Simulation summary

Within r2SCAN, the (211) surface of Ti6AlSb (Pm-3) is found to have a work function of 3.6 eV.

Within r2SCAN+rVV10, La4RuAg (F-43m) is found to have a density of 7.43 g/cm³, an energy above competing phases of 4 meV/atom, a cohesive energy of 4.71 eV/atom and a states at Fermi level of 0.92 per eV per atom.

Within r2SCAN+rVV10, SrGa5 (P6/mmm) is found to have a net moment of 0.0 μB per atom.

Sr2AgHg (Amm2) was studied in r2SCAN+rVV10, where its bulk modulus equals 32 GPa.